Within PBE0, Zn2ScNO2 in Cmc21 (on the lattice of Zn2GaNO2) is found to have a calculated smallest direct gap of 4.672 eV.